Simulation summary

r²SCAN+rVV10 run on clean Ge(100)-p(2×2) with buckled dimers, surface Ge atom (bonded to 3 Ge, and to Cl of the adsorbate; 0.6 Å below the adsorbate-free surface's top heavy atom; one of 2 alike) beside the adsorbed product of the step ZrCl4 → ZrCl3* + Cl*, adsorbed at a surface density of 0.78 × 10¹⁴ per cm² (remark: the product may have lower forms) finished: minimum Ge–Ge bond length = 2.45 Å, longest Ge-Ge bond distance = 2.49 Å, d(Ge–Cl_ads) = 2.38 Å